First-principles data

L10 TiAl, substitutional lanthanum impurity at the titanium site (LaTi), 1 out of 16 | DFT-HSE06 | electronic DOS in a window of about ±0.4 eV centered on the Fermi energy 0.607 states/eV per atom
Ba₃Ru₂NiO₉ (P3̄m1) | DFT-PBEsol (remark: not the ground state; doubtful: the moment doesn't fit the electron count, so bands are partly filled on this k-mesh) | electronic DOS in a window of about ±0.4 eV centered on the Fermi energy 0.479 states/eV per atom | spin polarization around the Fermi energy 2.73 % | maximum local spin moment 1.599 μ_B
Rb₂FeSe₂O₆ (R3̄m) | DFT-HSE06 | calculated HOMO-LUMO energy gap ΔE_HL 3.918 eV | maximum local spin moment 3.659 μ_B
Y₂PdGa (P2₁/m), substitutional zinc impurity at the palladium site (ZnPd), 1 out of 8 | r2SCAN+SOC (remark: doubtful: it includes the strain energy of another functional's geometry) | substitutional energy 1.1 eV
LaGa3 (C2/m), (001) surface, 20.8 Å film | DFT-HSE06 | calculated bandgap energy 0.0 eV
Hf₃NiSi₃ (C2/m), substitutional germanium impurity at the silicon site (GeSi) (next to 7 Hf, 1 Ni and 1 Si), 1 out of 18 | DFT-HSE06 | electronic DOS in a window of about ±0.4 eV centered on the Fermi energy 0.320 states/eV per atom
L21 ScPt₂In, (110) facet, 9.2 Å slab | r2SCAN+SOC | electronic DOS in a window of about ±0.2 eV centered on the Fermi energy 0.395 states/eV per atom
PdTa₂Te₆ (C2/m) | r2SCAN+rVV10 | electronic DOS in a window of about ±0.2 eV centered on the Fermi energy 0.250 states/eV per atom
MnCo₂Ni₄Pt (Fmm2) | PBEsol+DMFT | maximum PM-phase persistent d-shell moment 3.638 μ_B | largest instantaneous d-electron local moment 3.782 μ_B
LaMoO₄ (C2/c) | DFT-r2SCAN | formation energy per atom -2.9 eV atom⁻¹
WTaAs₃ (C2/m) | PET-MAD-S 1.6 (machine-learned potential) | atomic volume 18 A^3/atom
EuH₂C₂O₆ (Amm2), substitutional silicon impurity at the carbon site (SiC) (site 1 of 3), 1 out of 8 | DFT-PBEsol | substitutional energy -0.7 eV
Pt₃Cu₅ (R3̄m) | HSE12s | electronic DOS in a window of about ±0.4 eV centered on the Fermi energy 0.326 states/eV per atom
SnSiTe₃ (P3̄1m) | rev-vdW-DF2 | formation energy per atom -0.2 eV atom⁻¹
Zr₄CN₃ (P4/mmm) | DFT (LDA) (remark: doubtful: it includes the strain energy of another functional's geometry) | formation energy per atom -1.9 eV atom⁻¹
Fe₄RhPd₄ (I4/mmm), (100) facet, 7.9 Å slab | DFT-r2SCAN | electronic DOS in a window of about ±0.2 eV centered on the Fermi energy 0.772 states/eV per atom | spin polarization around the Fermi energy -70.48 % | maximum local spin moment 3.340 μ_B
ZrWCoSi₂ (I4̄m2) | vdW-DF-cx | electronic DOS in a window of about ±0.4 eV centered on the Fermi energy 0.900 states/eV per atom | spin polarization around the Fermi energy -16.42 % | maximum local spin moment 0.738 μ_B
orthorhombic CaZrO₃, substitutional tantalum impurity at the calcium site (TaCa), x_Ta = 25% | GAM | net spin magnetisation per cell 0.958 μ_B | maximum local spin moment 0.435 μ_B
ZrTaMo₁₄ (Cmmm), neutral helium in an interstitial position (Heᵢ), simulation box of 32 atoms | DFT-r2SCAN | electronic DOS in a window of about ±0.4 eV centered on the Fermi energy 0.535 states/eV per atom
PdAs2O6 (P-31m), (11-20) surface, 9.8 Å film | DFT-r2SCAN | E_vac − E_CBM 6.4 eV
ZrCu2Zn (Fm-3m) | MS1 | electronic DOS in a window of about ±0.2 eV centered on the Fermi energy 0.319 states/eV per atom | mean Fermi speed 5.975 10⁵ m/s
ScInSe₂ (R3m), (112̄0) facet, 7.6 Å slab | DFT-PBEsol | calculated E_g^dir 0.693 eV
Pt₁₃Ag₃ (P6̄m2), substitutional gold impurity at the platinum site (AuPt) (next to 2 Ag and 10 Pt), 1 out of 26 | DFT-HSE06 | electronic DOS in a window of about ±0.4 eV centered on the Fermi energy 0.700 states/eV per atom
Ga₆P₅Sb (Cm) | mBEEF | calculated bandgap energy 1.0 eV